Calculated properties

[scalar-relativistic Hartree-Fock] two-atom system of uncharged F and Pt in free space, lowest electronic state found, relative to the separate atoms (remark: not checked against measurements): interatomic potential at 0.25 Å = 6744.3 eV, interatomic potential at 0.3 Å = 4335.7 eV, interatomic potential at 0.35 Å = 2894.2 eV, interatomic potential at 0.4 Å = 2010.7 eV, interatomic potential at 0.45 Å = 1439.3 eV, interatomic potential at 0.5 Å = 1047.0 eV
[PBE0-D3(BJ)] gaseous BH2OH: electric dipole moment = 1.53 D, HOMO eigenvalue = -8.88 eV, calculated HOMO-LUMO gap (E_LUMO − E_HOMO) = 8.33 eV, vibrational zero-point energy = 93.1 kJ/mol, standard molar entropy at 298 K = 230 J/(mol K)
[ωB97M-V/C-PCM//B3LYP-D4] Si(OH)F-Si + HO2⁻ reaction (aqueous Si-Si oxidation, Si(100) modeled as an edge of the H-terminated Si10 cage), 3 further explicit waters, etchant at 1 mol/L, multistep oxidation (remark: this method missed its lab check; rough, as its top isn't a saddle): Gibbs free energy barrier at 25 °C (largest rise from the reactants or any preceding minimum) = 40.4 kJ/mol, log10 of the pseudo-first-order Eyring rate constant per bond in s⁻¹ at 25 °C and 1 mol/L etchant = 5.7
[hybrid DFT (HSE06)] an O vacancy near the interface of amorphous HfO2 on amorphous In2O3, 1.6 Å into the amorphous In2O3 from interface 2, total charge 0, reaction: the O vacancy + H2 → 2 H on its cations (remark: one path at one site in one model; may include a change elsewhere in the stack; not checked against measurements): reverse barrier = 0.87 eV
[PW6B95-D3(BJ)//ωB97X-D3(BJ)] vapor-phase conversion of Ru(CO)4 into Ru(C2H5)I(CO)4 via CH3CH2I oxidative addition (remark: the same calculation in ωB97M-V missed its lab check on transition metals' reaction enthalpies): enthalpy change from reactants to products at 298 K = -140.0 kJ/mol
[ωB97X-D3(BJ)] gas-phase protolysis Pt(MeCp)(CH3)3 + CH3OH → Pt(CH3O)(CH3)3 + MeCpH, MeCpH: 1-methylcyclopentadiene: length of the reacting Pt–C bond in the first reactant = 2.31 Å, Mayer bond index for the Pt-C bond that reacts in the first reactant = 1.36, net charge on the Pt atom in reactant 1 by Hirshfeld partitioning = 0.49 e, r(H-O) for the reacting bond of reactant 2 = 0.96 Å, second-reactant Mayer bond order for the H–O bond that undergoes reaction = 0.98
[hybrid DFT (HSE06)] sellaite (MgF2), Cl atom occupying a F lattice site: PL FWHM (300 K, electron capture, initial charge +1) = 0.75 eV
[RPBE//r2SCAN+rVV10] clean (110) facet of Mo, reaction C5H7O2* + H2 → Hacac + H* at a full inhibitor layer of acetylacetone (enol) (bound by Hacac → C5H7O2* + ½ H2; 3.3 per nm²), 1.54 nm² cell (remark: r2SCAN+rVV10 missed its lab check on layers' densities and losses): activation energy from the adsorbed state = 1.02 eV, saddle-point energy relative to the isolated reactants = 1.06 eV, reaction energy with the products still adsorbed, referenced to the separated reactants = 0.70 eV, energy of the separated products relative to the separated reactants = -1.10 eV, ΔE_des (gaseous product) = -1.80 eV
[r2SCAN-D4//ωB97X-D3(BJ)] the gas-phase dissociative electron attachment e⁻ + WF6(NMe3) → WF6⁻ + NMe3 (remark: not checked against measurements): thermochemical threshold E_th(0 K) = -2.19 eV
[ωB97M-V/SMD//B3LYP-D4] the second intermediate in the aqueous oxidation of the Si-P bond of SiH2(OH)-PH2 (a cluster model of phosphorus-doped silicon) by peracetic acid, 3 further explicit waters, etchant at 1 mol/L, multistep oxidation; at this point: adduct after the oxidant has split: WBI of the Si–P bond to the leaving group = 0.42, intrinsic atomic orbital (IAO) charge on the Si center = 1.20 e, IAO charge on the leaving P = 0.72 e
[transition-state theory on r2SCAN+rVV10] clean (0001) facet of Co, acetic acid adsorbed, 0.84 nm² cell, gas at 10 Pa: log10(equilibrium coverage) of the molecularly adsorbed species at 250 °C, as a fraction of sites and with reactions neglected = -4.4
[ωB97M-V/SMD//B3LYP-D4 with no outer waters] [CrF3(OH)2(H2O)]2− in water, octahedral, quartet: smallest Cr–F Wiberg bond index (WBI) = 0.35, highest Wiberg bond index (WBI) between Cr and F = 0.40, minimum Cr–OH Wiberg bond order = 0.47, max Wiberg BO for Cr–hydroxo bonds = 0.53, WBI for the Cr–O_water bond = 0.20
[RPBE ΔSCF on r2SCAN+rVV10 geometries] bare RuAl(110), Cl atom (in ClGa; bonded to Ga) of reacted GaCl3 (split into ClGa (on Ru) and 2 × Cl (on Al and Ru)), coverage 1.00 per nm² (remark: its lab check passed, but had no case like this; other products may be lower; a charge-transfer final state, so the main line may lie higher): binding energy E_b of the chlorine 2p3/2 level with respect to the Fermi energy after calibration to one experimental line = 198.39 eV
[DFT (r2SCAN)] hexagonal indium nitride (InN) [P6_3mc, #186], Cu interstitial at the (0001) I1 stacking fault, charge +1: Bader charge of Cu at the lowest-energy site in the fault = 0.42 e, shortest interatomic distance from Cu at its lowest-energy position in the fault = 2.097 Å, Q_Bader(Cu), far from the fault = 0.41 e, nearest-neighbor distance of Cu far from the fault = 2.066 Å
[RPBE + defect scattering theory] cubic cobalt silicide (CoSi2) [Fm-3m, #225], vanadium atom occupying a Si lattice site (remark: not checked against measurements): residual resistivity increase per at.% of defects, dilute limit = 9.86 μΩ cm per at.%
[harmonic transition-state theory on optB88-vdW//rev-vdW-DF2] conversion of Ta(CH3O)2N* + H* to Ta(CH3O)N* + CH3OH* on the N termination of ε-TaN(10-11) (remark: the same calculation in rev-vdW-DF2 missed its lab check on barriers; the saddle is only one stage's, and another may be higher; DFT didn't follow the whole path): log10 of the forward reaction rate per site in s⁻¹ at unit coverages and 200 °C = -13.2, log10 of the forward reaction rate per site in s⁻¹ at unit coverages and 300 °C = -8.5, log10 of the forward reaction rate per site in s⁻¹ at unit coverages and 400 °C = -5.1, log10 k_b (s⁻¹ per site, unit coverages) at 300 °C = 8.9